Simulation summary

Within r2SCAN, monoclinic Ca3RhCu (space group #11) (-1.6% biaxial strain in the (100) plane) is found to have a volume of 24 Å³/atom.
trigonal MgHg2Zn3Te6 (space group #156) was studied in HLE16, where its hole mass (harmonic mean over directions) equals 0.338 m_e.
monoclinic CsTiSe2 (space group #15) (-2% biaxial strain in the (100) plane) was studied in r2SCAN (remark: doubtful), where its mean electron mass equals 1.95 m_e.
Within SCAN, rhombohedral KBe2BO3H2 (space group #155) is found to have a mean electron mass of 0.73 m_e.